Computed values

compound  space group  case  functional  remark  result
K5Mo4SbO16  P-1  -  r2SCAN meta-GGA  -  magnetic moment 0.00 μB per atom
tetragonal cesium nickel germanide (CsNi₄Ge₃)  No. 123  -  r²SCAN+rVV10  -  shear modulus 27 GPa; Young's modulus 71 GPa
orthorhombic rubidium copper zirconium telluride (Rb₂Cu₂ZrTe₄)  No. 21  -  r²SCAN+rVV10  -  magnetic moment 0.00 μB per atom
trigonal CuSb₂Te  No. 164  -  r²SCAN+D4  -  formation energy -0.02 eV per atom
orthorhombic La-Pr-Sn compound LaPrSn₆  No. 38  -  r2SCAN meta-GGA  -  density 7.07 g/cm³; energy above competing phases -5 meV/atom; states at Fermi level 0.36 per eV per atom
monoclinic tantalum tungsten rhenium sulfide (TaW₂ReS₈)  No. 8  -  vdW-DF3-opt2  -  exfoliation energy 23.8 meV/Å²
hexagonal ordered WSe₀.₅S₁.₅  No. 194  -  r²SCAN+rVV10  -  volume 18.8 Å³ per atom
tetragonal Ge(CN₂)₂  No. 118  -  r2SCAN meta-GGA  -  density 2.20 g/cm³; energy above competing phases 266 meV/atom; cohesive energy 5.24 eV/atom
triclinic nickel molybdenum oxide (NiMo₂O₇)  No. 2  -  r²SCAN+U+rVV10  -  density 4.45 g/cm³
Cs3Nb9Sb7  C2/m  -  r²SCAN+rVV10  -  volume 27.0 Å³ per atom
monoclinic iron arsenide (FeAs₃)  No. 14  -  r2SCAN meta-GGA  -  density 6.63 g/cm³; energy above competing phases 44 meV/atom; cohesive energy 3.38 eV/atom
trigonal Sc-Hf-Zn compound Sc₁₈Hf₄Zn₄₁  No. 143  -  r2SCAN meta-GGA  -  bulk modulus 90 GPa
Ta3Ru8Al6Si  Cmmm  -  r2SCAN meta-GGA  the magnetic order is undecided  largest atomic moment 0.10 μB; magnetisation 0.03 T; size of the spin polarisation at Fermi level 58 %
hexagonal nickel gallium germanide (Ni₃Ga₂Ge)  No. 194  -  r2SCAN meta-GGA  -  density 7.77 g/cm³; energy above competing phases -11 meV/atom; cohesive energy 4.29 eV/atom; states at Fermi level 0.51 per eV per atom
trigonal magnesium niobium oxide (Mg₃Nb₆O₁₁)  No. 164  (022̄1) facet  r2SCAN meta-GGA  may be polar  surface energy 1.90 J/m²
orthorhombic gallium titanium vanadium oxide (GaTi₂VO₈)  No. 64  (0 0 1) facet  HSE06, as a correction to r²SCAN+rVV10  -  ionisation energy by HSE06 8.36 eV